DFT results

## cubic barium tin oxide in Pm-3m, #221, substitutional silver impurity at the tin site (Ag_Sn), 1 in 7
HSE06 results
remark: doubtful: it includes the strain energy of another functional's geometry
substitution energy E_sub: 8.03 eV

## Cu2Ca3 in P4/mbm, #127, substitutional scandium impurity at the calcium site (Sc_Ca) (6-fold site), 1 in 18
HSE06 results
substitution energy E_sub: 0.33 eV

## ordered Mg0.5Hg0.5SiAs2 in I-4, #82, substitutional tellurium impurity at the arsenic site (Te_As), 1 in 20
PET-OMAD-S (machine-learned potential) results
substitution energy E_sub: 0.27 eV

## GaBiO4 in Cmmm, Cl substituting for O (next to 1 Bi and 2 Ga), 1 in 16
HSE06 results
remark: doubtful: it includes the strain energy of another functional's geometry
substitution energy E_sub: 1.54 eV